monoclinic HfO₂ (space group P2₁/c), N incorporated on the O sublattice (N_O), 3-coordinate O site, mean O–Hf bond length 2.08 Å, spin-only moments 1 μB (charge +2) and 0 μB (charge +1), charge +2 in a higher-lying local minimum
functional: HSE
remark: one charge is never the lowest (negative U); such energies were too low in their lab check
vertical emission energy if radiative (electron capture at charge +2): 2.77 eV
vertical photoionization energy (electron release from charge +1): 5.46 eV

diamond cubic Si (space group Fd3̄m), vanadium interstitial, spin-polarized, total moment 4 μB at charge state +1 and 5 μB at charge state 0
functional: r²SCAN
remark: the spin is unsure; this level is far from its measurements; such energies were too low in their lab check
vertical emission energy if radiative (electron capture at charge +1): 0.19 eV
vertical photoionization energy (electron release from charge 0): 0.23 eV
vertical emission energy if radiative (hole capture at charge 0): 0.54 eV
vertical photoionization energy (hole release from charge +1): 0.59 eV

4H-SiC, carbon divacancy (V_C–V_C), C_k–C_k site pair, M(q = 0) = 0 μ_B, M(q = -1) = 1 μ_B
functional: HISS
remark: such values missed their lab check
vertical emission energy if radiative (electron capture at charge 0): 0.46 eV
vertical photoionization energy (electron release from charge -1): 1.50 eV
vertical emission energy if radiative (hole capture at charge -1): 2.18 eV
vertical photoionization energy (hole release from charge 0): 3.22 eV

β-Si₃N₄ (space group P6₃/m), Au incorporated on the Si sublattice (Au_Si), total magnetic moment 0 μB for q = -1 and 1 μB for q = -2, metastable configuration at q = -1
functional: DD-r2SCAN
remark: a lower electronic state was found; such values missed their lab check
vertical emission energy if radiative (electron capture at charge -1): 3.73 eV
vertical photoionization energy (electron release from charge -2): 5.11 eV
vertical emission energy if radiative (hole capture at charge -2): 1.84 eV
vertical photoionization energy (hole release from charge -1): 3.22 eV